Compound; Symmetry; Case; Method; Ru isomer shift relative to Ru metal [mm/s]; Quadrupole coupling eQV_zz at the Ru site [mm/s]; zz component of the Ru electric-field-gradient tensor in its principal axis system [×10²¹ V/m²]; EFG asymmetry (Ru)
Na4 Ni1 O6 Ru1; No. 5; recoil-free γ-ray resonance absorption by ruthenium-99; r²SCAN; 0.06; 0.24; 3.06; 0.66